Computed values

When La3Rh2Al4 (space group C2/m) is calculated with r²SCAN, the mean Bader charge (La) is 1.24 e, the mean Bader charge (Rh) is -2.49 e and the mean Bader charge (Al) is 0.31 e.